DFT results

Task: estimate the r²SCAN result for a H<sub>i</sub>-H<sub>i</sub> pair in ZB GaAs (lowest-energy configuration for each charge state).
Answer: P<sub>min</sub> (q = 0), lowest principal value of the elastic dipole tensor P<sub>ij</sub> (P > 0 for expansion) 2.4 eV, second-largest principal component of the elastic dipole tensor for charge state 0 (positive if the defect expands the lattice) 3.0 eV and largest principal value of the elastic dipole tensor in charge state 0 (positive for lattice expansion) 3.0 eV

Task: estimate the r²SCAN result for a H<sub>i</sub>-N<sub>C</sub> pair in zinc-blende SiC (lowest-energy configuration for each charge state) (remark: the pair may not be bound; not checked against measurements).
Answer: min eig(P<sub>ij</sub>), elastic dipole tensor, q = +2, E<sub>F</sub> − E<sub>VBM</sub> = 0 (positive for expansion) -4.1 eV, intermediate principal value of the elastic dipole tensor (positive = expansive) for charge state +2, Fermi level at the VBM 0.8 eV and maximum principal elastic dipole, charge +2, E<sub>F</sub> − E<sub>VBM</sub> = 0 (positive for expansion) 2.6 eV